DFT results

Q: What does PET-OMat-S (machine-learned potential) give for Bi₂O₆Zn (P4₂/mnm, no. 136) ((001) plane strained biaxially by +2%)?
A: The volume is 13.9 Å³ per atom.

Task: estimate the GGA-PBEsol result for AgNbRu₂ (Fm3̄m, no. 225).
Answer: volume 15.2 Å³ per atom